bixbyite In2O3 (Ia-3), N on O's site, charge +3, 2 unpaired electrons, N relaxed off the site | r2SCAN + T-matrix (remark: not checked against measurements; the defect's scattering is probably a little low; a charged defect's resonance can depend on the cell's size; leaves out scattering by the defect's spin or reorientation; rough, as an atom is too loosely held to be harmonic) | lowest resonance frequency of phonon scattering from scattering phase shifts, sharp and broad resonances alike: 1.6 THz
dissociation of [As(C3H2O4)(OH)4]⁻ in water into [AsO2(C3H2O4)(OH)]²⁻, H2O and H⁺, ligand, in any protonation state: malonate | ωB97M-V/SMD//B3LYP-D4 with 12 explicit outer waters plus a DLPNO-CCSD(T) correction found without them (remark: the same calculation in ωB97M-V/SMD missed its lab check; the method's mean absolute error on like measurements is 1.9 log units) | pKa (25 °C): 4.1
α-AlF3(01-12) at its sixfold-coordinated site, reaction AlH2* + F* + H2(g) → AlH3* + HF(g) at a top Al atom (originally bonded to 6 F), 1.92 nm² cell | HSE06-D3(BJ)//r2SCAN+rVV10 (remark: not checked against measurements) | ligand-uptake reaction energy: 2.05 eV
Ge(111), with one H on each top Ge atom, reaction Ge-H* + AlMe3 → Ge-AlMe2* + CH4 (ligand exchange on a hydrogen-ended surface), 1.25 nm² cell | ωB97M-V//r2SCAN+rVV10 (remark: not checked against measurements) | activation energy from the adsorbed state: 1.12 eV | transition state energy with respect to the isolated reactants: 0.66 eV | reverse activation energy from the adsorbed products: 1.74 eV | E_a,overall incl. desorption (largest energy increase from any state to a later one): 1.12 eV
monoclinic ZrO2 (P21/c), N on O's site next to Ta on Zr's site, charge +1, spin 1/2, on the O site with 3 Zr at a mean 2.09 Å, about C1 symmetry, nucleus: Zr with 6 O at 2.03 to 2.26 Å and 1 N at 2.25 Å, 2.25 Å from the atom with the most spin | HSE (remark: not checked against measurements; this charge is never the stable one) | e²qQ/h (⁹¹Zr): -25.7 MHz | η: 0.69
Si(100)-(2×1) surface made up of H–Si–Si–OH dimers with all OH groups on one side of the row, band of the symmetric Hf-O stretch of O bonded to Hf and Si (mixed with the Si-O stretch of O bonded to Hf and Si; one mode per cell) at the reacting site after the step O-H* + O-HfCl3* → (O)2HfCl2* + HCl (earlier: HfCl4 binds at O-H and loses Cl as HCl), 1.2 nm² cell | GGA-PBEsol (remark: the product may have lower forms) | harmonic vibrational frequency: 518 cm^-1
Mg substituting for Ga near the a-Al2O3/a-InGaZnO4 interface, 0.2 Å into the amorphous InGaZnO4 from interface 2, at a site bonded to 5 O | TASK (remark: one site in one model; involves a charge at which the stack's own anions bond to each other; the same calculation in HSE06 missed its lab check) | effective electron correlation energy, U_eff, of the defect in charge state 0: -0.04 eV
Si-O bond breaking by HF2⁻(aq) in SiO2 modeled as a Si(OH)2F-OSi(OH)3 cluster, 4 further explicit waters, etchant at 1 mol/L, associative path | B3LYP-D4/C-PCM (remark: this method missed its lab check; the vibrations don't confirm a saddle) | increase in Gibbs energy at 25 °C across the pair of points setting the barrier in ωB97M-V: 55.5 kJ/mol
periclase (MgO), F–B complex (F_O–B_Mg), charge +2 | r²SCAN | average net Bader charge of 2 magnesium atoms at a distance of 3.6 Å from the defect centre: 1.66 e | average net Bader charge of 2 oxygen atoms at a distance of 3.8 Å from the defect centre: -1.66 e | O Bader charge (one atom, 3.9 Å from the defect center): -1.66 e
aqueous cleavage of the Ge-O bond of Ge(GeH3)(OH)2-OGeH3 (a cluster model of germanium's native oxide) by water, 3 further explicit waters, in pure water, associative path | PBE0-D3(BJ)/SMD//B3LYP-D4 (remark: this method missed its lab check) | maximum Gibbs energy rise from the reactants or any minimum to a later transition state at 25 °C: 85.8 kJ/mol | lg(k/s⁻¹) per bond from Eyring theory in pure H2O at 25 °C: -2.2
surface reaction SiH3Cl* → SiH2Cl* + H* over CoSi(100) (Co/Si termination) at a Me-amd coverage of 3.2 per nm², 1.56 nm² cell, Me-amd: N,N'-dimethylacetamidinate | optB88-vdW//rev-vdW-DF2 (remark: the same calculation in rev-vdW-DF2 missed its lab check on clean surfaces' barriers; the layer has a lower arrangement that the search missed; the surface itself rearranges; the layer rearranges into a higher form than its reference, and a lower one may exist) | apparent activation energy relative to the gas-phase reactant: -0.45 eV
[Y(C3H3O4)(H2O)7]²⁺ = [Y(C3H2O4)(H2O)5]⁺ + 2 H2O + H⁺ (aqueous), ligand, in any protonation state: malonate | ωB97M-V/C-PCM//B3LYP-D4 with no outer waters and a literature proton hydration energy (remark: the same calculation in ωB97M-V/SMD missed its lab check) | pKa (25 °C): 0.6